Computed values

* P-421c Pd4Se(001) on I-43d Sc4C3(100): r²SCAN+rVV10 interface dipole 1.63 eV